At the r²SCAN level, cuprostibite (dicopper antimonide) shows a volumetric mass density of 8.53 g/cm³, a cohesive energy (E_coh) of 3.41 eV atom⁻¹ and a D(E_F) of 0.273 per eV per atom. As measured, it has a density of 8.42 g/cm³ (cuprostibite, calculated from cell, natural mineral, X-ray).

According to r²SCAN, TmPt4 (Imma) has a volumetric mass density of 18.85 g/cm³, an energy above the lowest-energy combination of other phases of 33 meV/atom and a D(E_F) of 0.63 per eV per atom.

According to r2SCAN+rVV10, Ba3 Ga1 Se5 (P-1) has a volumetric mass density of 5.28 g/cm³, an energy above the lowest-energy combination of other phases of 35 meV/atom and a cohesive energy (E_coh) of 4.39 eV atom⁻¹.

According to r²SCAN, Cs2 Cu1 Ga1 Li2 S4 (Ibam) has a volumetric mass density of 3.86 g/cm³, an energy above the lowest-energy combination of other phases of 17 meV/atom and a cohesive energy (E_coh) of 3.54 eV atom⁻¹.

At the r²SCAN level, O6 V3 Zn1 (R3) shows a volumetric mass density of 5.24 g/cm³, an energy above the lowest-energy combination of other phases of 39 meV/atom, a cohesive energy (E_coh) of 5.69 eV atom⁻¹ and a D(E_F) of 0.62 per eV per atom.

According to r²SCAN, SrSc5Ru4 (P4/nmm) has a volumetric mass density of 5.28 g/cm³, an energy above the lowest-energy combination of other phases of 49 meV/atom, a cohesive energy (E_coh) of 5.17 eV atom⁻¹ and a D(E_F) of 0.68 per eV per atom.

According to r2SCAN+rVV10, hafnium disulfide (Pnma) has a volumetric mass density of 6.01 g/cm³, an energy above the lowest-energy combination of other phases of 13 meV/atom and a cohesive energy (E_coh) of 6.07 eV atom⁻¹. Measurements on HfS2 (hexagonal, P-3m1) find a density of 6.03 g/cm³ (theoretical density).

According to r2SCAN+U, HgMnTeO6 (P-31c) has a volumetric mass density of 7.17 g/cm³ and an energy above the lowest-energy combination of other phases of -40 meV/atom.

At the r2SCAN+rVV10 level, Be3 Mg1 S2 Se3 Zn1 (Cmc21) shows a volumetric mass density of 3.74 g/cm³, an energy above the lowest-energy combination of other phases of 71 meV/atom and a cohesive energy (E_coh) of 4.01 eV atom⁻¹.

At the r²SCAN level, Ag2 K1 S4 V1 (I-42m) shows a volumetric mass density of 3.84 g/cm³, an energy above the lowest-energy combination of other phases of 20 meV/atom and a cohesive energy (E_coh) of 3.67 eV atom⁻¹.

According to r²SCAN, Lu4 O12 Sn3 (P-1) has a volumetric mass density of 8.65 g/cm³, an energy above the lowest-energy combination of other phases of 8 meV/atom and a cohesive energy (E_coh) of 6.15 eV atom⁻¹.

At the B3LYP level, C26 Ca27 Ru1 Se9 (P3m1) shows a volumetric mass density of 2.95 g/cm³.